## HfZr2N3 [Cm], neutral N vacancy (site 1 of 6), 36-atom cell
r2SCAN results
density of states within about 0.4 eV of the Fermi level: 0.275 states/eV per atom

## In2GaAl3As6 [C2/m]
LDA results
density of states within about 0.4 eV of the Fermi level: 0.380 states/eV per atom

## hexagonal TaMoS4 [P-6m2], Nb-on-Ta substitution, 1 in every 4 substituted
LDA results
remark: doubtful
density of states within about 0.4 eV of the Fermi level: 0.343 states/eV per atom

## Si6C5Ge [Pmm2]
r²SCAN+rVV10 results
density of states within about 0.4 eV of the Fermi level: 0.077 states/eV per atom